Calculations on amorphous C56H44 at 2.308 g/cm³ with r2SCAN+rVV10 (remark: a learned potential made the glass; the glass is under strong stress) yield a Cahill-Pohl minimum thermal conductivity at 300 K of 2.1 W/(m K), a Cahill-Pohl minimum thermal conductivity at high temperature of 5.0 W/(m K), a longitudinal speed of sound of 12.7 km/s and a transverse speed of sound of 7.02 km/s.

With r2SCAN+rVV10, we obtain for a-(SiO2)0.649(Al2O3)0.216(Y2O3)0.135 (remark: a learned potential made the glass) an electronic dielectric constant of 2.68 and a static dielectric constant of 7.94.

With r²SCAN, we obtain for a substitutional titanium impurity at the magnesium site in a-O57.14Al28.57Mg14.29 (average over sites, Fermi level at the VBM, μ_Ti from ω-Ti and μ_Mg from hcp Mg) (remark: the same calculation in HSE06 failed its lab check; a learned potential made the glass) a formation energy (charge +2) of -4.08 eV, a formation energy (charge +1) of -1.98 eV, a formation energy (charge 0) of 1.53 eV and a formation energy (charge -1) of 5.93 eV.

With r2SCAN+rVV10, we obtain for a-Ge50Te23S27 (at.%) (remark: a learned potential made the glass; this method failed its lab check; its conductivities tend to be low) a Allen-Feldman thermal conductivity (600 K) of 0.196 W/(m K).